Calculated properties

Ta2CoRh [P4/mmm, no. 123] by r2SCAN => permittivity at 633 nm (ε1) -1.7, permittivity at 633 nm (ε2) 23
Hf3VFe8 [R3m, no. 160] by r2SCAN => volume 14.1 Å³/atom
Mn2Pt9Al [P4/mmm, no. 123] by r2SCAN => mean Bader basin volume (Mn) 9.6 Å³, mean Bader basin volume (Pt) 17.1 Å³, mean Bader basin volume (Al) 5.1 Å³
LuZn3N3 [P63/mmc, no. 194] by r²SCAN shifted to the HSE06 gap => computed onset above band gap 0.02 eV, onset of direct absorption at 10 per μm 3.19 eV, direct absorption at 589 nm 3.3 per μm, efficiency of an ideal solar cell 0.5 μm thick by direct absorption 27.1 %